First-principles data

## SSe$_3$Sn$_3$ in P2$_1$/m, monoclinic, nanosheet, number of layers: 1
HISS results
E$_{vac}$ − E$_{CBM}$: 4.43 eV